| Crystal | Space group | Case | Method | Result |
|---|---|---|---|---|
| ZrCoZnGa4 | P4/mmm | no spin | r2SCAN meta-GGA | crystallographic density Dx 7.50 g/cm³; crystal binding energy relative to isolated atoms 3.76 eV atom⁻¹; density of states at the Fermi level 0.27 per eV per atom |
| LiMoF4 | Cmmm | - | r2SCAN meta-GGA | crystallographic density Dx 4.17 g/cm³; crystal binding energy relative to isolated atoms 4.55 eV atom⁻¹ |
| Lu2SbS3I3 | P2_1/m | - | r2SCAN+D4 | crystallographic density Dx 5.23 g/cm³; signed distance to the hull of all other phases (positive above) 38 meV/atom |
| K3NdIr2O9 | P6_3/mmc | - | r2SCAN meta-GGA | crystallographic density Dx 5.64 g/cm³ |